| Compound | Space group | Functional | Remark | Formation energy from the elements [eV per atom] |
|---|---|---|---|---|
| monoclinic ordered In$_{0.25}$Al$_{0.75}$Sb | Cm, monoclinic | PET-OMAD-S (machine-learned potential) | - | -0.10 |
| La4Y2SnSiC2 | I4/mmm | PBEsol | - | -0.43 |
| In3Ga4P6As | R3m | r2SCAN | - | -0.42 |
| tetragonal GaIn$_{2}$AsSb$_{2}$ | P$\bar{4}$m2, tetragonal | AM05 | - | -0.13 |
| ellisite (Tl$_{3}$AsS$_{3}$) | - | MS0 | - | -0.30 |
| rhombohedral Cu$_{3}$K$_{3}$P$_{2}$ | R$\bar{3}$m, rhombohedral | GAM | doubtful: it includes the strain energy of another functional's geometry | -0.16 |
| tetragonal ordered Ca$_{0.25}$Sr$_{0.75}$S | P4/mmm, tetragonal | LDA | - | -2.31 |
| tetragonal AlInCu$_{2}$Ni$_{2}$Ti$_{2}$ | P$\bar{4}$m2, tetragonal | rVV10 | - | -0.35 |
| tetragonal Ni$_{3}$Y$_{2}$P$_{4}$ | P$\bar{4}$m2, tetragonal | OFR2 | doubtful: it includes the strain energy of another functional's geometry | -1.10 |
| Pb3SnO6 | R-3 | LDA | - | -1.45 |
| Mg6SnS8 | Fm-3m | LDA | doubtful: it includes the strain energy of another functional's geometry | -1.38 |
| trigonal TaSi$_{2}$C$_{3}$ | P3m1, trigonal | MACE-MPA-0 (machine-learned potential) | - | -0.05 |
| tetragonal InTi$_{3}$ | P4/mmm, tetragonal | LAK | doubtful: it includes the strain energy of another functional's geometry | -0.09 |
| monoclinic Mg$_{2}$Sr$_{4}$SbAs$_{3}$ | Cm, monoclinic | PBEsol | - | -1.04 |
| cubic Ga$_{2}$Ce$_{6}$ON | Fm$\bar{3}$m, cubic | MS-PBEl | doubtful: it includes the strain energy of another functional's geometry | -1.05 |
| monoclinic CdTa$_{2}$Cl$_{6}$ | C2/m, monoclinic | rVV10 | - | -1.17 |
| rhombohedral Ti$_{2}$TaN$_{3}$ | R32, rhombohedral | r²SCAN+SOC | - | -1.48 |
| orthorhombic InSc$_{3}$B$_{4}$ | Pmmm, orthorhombic | HSE06 | - | -0.73 |
| Li2InGaSe4 | I-42m | LDA | - | -0.86 |
| monoclinic Al$_{4}$La$_{4}$SeS | C2/m, monoclinic | r2SCAN | - | -1.26 |
| RuPdP | F-43m | r²SCAN+SOC | - | -0.53 |
| monoclinic ordered Sc$_{0.5}$Ga$_{0.5}$N | C2/m, monoclinic | LDA | doubtful: it includes the strain energy of another functional's geometry | -1.28 |
| rhombohedral BaSrSeTe | R3m, rhombohedral | MS2 | doubtful: it includes the strain energy of another functional's geometry | -2.03 |
| GeSi6C | P-42m | MS2 | doubtful: it includes the strain energy of another functional's geometry | 0.21 |